Simulation summary

crystalline TiC on amorphous Al2O3 by DFT (r2SCAN) (remark: a learned potential made the glass; this method failed its lab check) -> effective work function 5.102 eV